Calculated properties

Calculations on the (001) surface of Rh5CuAl6 (Immm) (19.1 Å film) with vdW-DF3-opt1 (remark: doubtful: it includes the strain energy of another functional's geometry) yield a surface energy of 1.78 J/m².
With r2SCAN+D3(BJ), we obtain for the (001) facet of orthorhombic ScNbB3 (Cmcm) (7.8 Å film) (remark: doubtful: it includes the strain energy of another functional's geometry) a surface energy of 3.73 J/m².
With r2SCAN+D3(BJ)-ATM, we obtain for the (101) facet of tetragonal Ca3Ga2O6 (I4/mmm) (7.4 Å film) a surface energy of 1.02 J/m².
Calculations on the (11-20) facet of rhombohedral Ba2PtNi (R3m) (8.6 Å film) with LDA (remark: doubtful: it includes the strain energy of another functional's geometry) yield a surface energy of 0.94 J/m².
Calculations on the (110) facet of tetragonal Mg3La4Y (P4/mmm) (13.6 Å film) with r2SCAN+SOC (remark: doubtful: it includes the strain energy of another functional's geometry) yield a surface energy of 0.83 J/m².
With r2SCAN, we obtain for the (001) facet of pyrite-type SnN2 (12.7 Å film) a surface energy of 1.65 J/m².
Calculations on the (110) facet of cubic NbMnFeAl (F-43m) (4.2 Å film) with SevenNet-0 (machine-learned potential) yield a surface energy of 2.23 J/m².
With r2SCAN, we obtain for the (100) surface of Ti2CoIn (C2/m) (12.3 Å film) a surface energy of 1.73 J/m².
With r2SCAN, we obtain for the (010) facet of orthorhombic AgCu6 (Immm) (5.2 Å film) a surface energy of 1.60 J/m².
Calculations on the (110) facet of monoclinic BaPt2Sb2 (C2/m) (19.1 Å film) with r2SCAN yield a surface energy of 0.60 J/m².
With PBEsol, we obtain for the (001) surface of ZrRh8Sb2 (Immm) (18.2 Å film) a surface energy of 1.97 J/m².
Calculations on the (100) facet of monoclinic Mg2Au2Ag3 (C2/m) (8.8 Å film) with LDA (remark: doubtful: it includes the strain energy of another functional's geometry) yield a surface energy of 1.32 J/m².
With r2SCAN, we obtain for the (001) facet of monoclinic Nb4Au (C2/m) (5.4 Å film) a surface energy of 2.07 J/m².
With AM05, we obtain for the (0001) facet of rhombohedral Ru2Co5 (R-3m) (14.2 Å film) (remark: doubtful: it includes the strain energy of another functional's geometry) a surface energy of 2.97 J/m².
With PBEsol, we obtain for the (010) facet of orthorhombic In3Al2N2P3 (Imm2) (7.7 Å film) a surface energy of 0.94 J/m².
With PET-MAD-S 1.6 (machine-learned potential), we obtain for the (010) facet of orthorhombic Sc4ZrN5 (Immm) (6.7 Å film) a surface energy of 1.56 J/m².
Calculations on the (110) surface of Ti3Ni5 (P4/mmm) (6.5 Å film) with r2SCAN yield a surface energy of 1.99 J/m².
Calculations on the (110) facet of tetragonal Cs3H2F (I4/mmm) (6.1 Å film) with HSE06 yield a surface energy of 0.09 J/m².
With r2SCAN+SOC, we obtain for the (001) facet of orthorhombic SrMg2Rh (Cmcm) (4.0 Å film) a surface energy of 0.78 J/m².
Calculations on the (11-20) surface of Au2CuSn3 (P6322) (7.4 Å film) with HSE06 (remark: doubtful: it includes the strain energy of another functional's geometry) yield a surface energy of 0.70 J/m².
Calculations on the (11-20) facet of rhombohedral In2TeSe (R-3m) (6.4 Å film) with WC (remark: doubtful: it includes the strain energy of another functional's geometry) yield a surface energy of 0.40 J/m².
With r2SCAN, we obtain for the (001) surface of Rb2HgGeSe4 (I-42m) (10.4 Å film) a surface energy of 0.62 J/m².
Calculations on the (001) facet of monoclinic CsKO (C2/m) (6.8 Å film) with HISS+SOC (remark: doubtful: it includes the strain energy of another functional's geometry) yield a surface energy of 0.13 J/m².
With mBEEF, we obtain for the (11-20) facet of hexagonal AgAuAl2O4 (P-6m2) (7.2 Å film) (remark: doubtful: it includes the strain energy of another functional's geometry) a surface energy of 1.20 J/m².